DFT results

Formula; Symmetry; System; Functional; Remark; Surface energy [J/m²]; experimental value
Ti2Pt2InBi (110); I-42d; thickness t = 4.4 Å; MACE-MPA-0+D3(BJ) (machine-learned potential); -; 1.5; -
ZrCo2P2; P-3m1; (11-20) surface, 3.6 Å film; DFT-r2SCAN; -; 1.9; -
Sc3BC3 (110); P4/mmm; thickness t = 9.3 Å; SevenNet-l3i5 (machine-learned potential); -; 1.1; -
bcc Ta (001); -; thickness t = 11.5 Å; DFT-PBEsol; -; 2.8; Ta (bcc, Im-3m): mean surface energy = 2.8 J/m²
BaAgBiSe3 (010); P21/m; thickness t = 4.3 Å; r²SCAN+D3(BJ)+SOC; doubtful: it includes the strain energy of another functional's geometry; 0.5; -
TiMnO4; P2/c; (001) surface, 7.3 Å film; LDA+U+SOC; "not the ground state; doubtful: it includes the strain energy of another functional's geometry"; 1.9; -
VW5Mo6 (001); Immm; thickness t = 6.6 Å; DFT-r2SCAN; -; 3.4; -
CsNaPH (11-20); P3m1; thickness t = 10.2 Å; rMS-RPBEl; doubtful: it includes the strain energy of another functional's geometry; 0.2; -
InAl3P3As (010); Cm; thickness t = 9.9 Å; DFT-HSE06; -; 0.9; -
MnOF2 (010); P21/c; thickness t = 4.9 Å; DFT-HSE06; doubtful: it includes the strain energy of another functional's geometry; 0.3; -
Pd8CuIn2 (100); C2/m; thickness t = 20.0 Å; SevenNet-l3i5 (machine-learned potential); -; 1.2; -
InAl2P2As (010); Cm; thickness t = 4.0 Å; DFT-PBEsol; -; 0.7; -
InAl4P2As3 (010); Cm; thickness t = 8.0 Å; DFT (LDA); doubtful: it includes the strain energy of another functional's geometry; 0.9; -
Cd2Hg2ZnSe5 (100); I-4m2; thickness t = 4.2 Å; DFT-HSE06; -; 0.2; -
CdZn4S5 (100); Imm2; thickness t = 3.8 Å; DFT-r2SCAN; -; 0.4; -
Mn2Fe3Ni2; C2/m; (100) surface, 14.8 Å film; DFT-r2SCAN; "not the ground state; doubtful: it includes the strain energy of another functional's geometry"; 1.8; -
CaY2Zn2 (100); P4/mbm; thickness t = 12.3 Å; DFT-PBEsol; -; 1.0; -
NiCu2Al (100); I-4m2; thickness t = 9.1 Å; EAM (force field); -; 1.5; -
MnRh5Cu2 (100); I4/mmm; thickness t = 7.5 Å; DFT-PBEsol; -; 2.6; -
WIr3 (111); Pm-3m; thickness t = 4.5 Å; DFT-HSE06; doubtful: it includes the strain energy of another functional's geometry; 2.6; -
Co3Zn (110); P4/mmm; thickness t = 5.3 Å; DFT-PBEsol; -; 2.4; -
Ca2GaSi; Amm2; (010) surface, 4.4 Å film; DFT-r2SCAN; -; 0.9; -
Sr2PdAg (110); P4/mmm; thickness t = 7.9 Å; DFT-HSE06; doubtful: it includes the strain energy of another functional's geometry; 0.5; -
Ti2NbIn (110); Fm-3m; thickness t = 11.6 Å; DFT (LDA); doubtful: it includes the strain energy of another functional's geometry; 2.0; -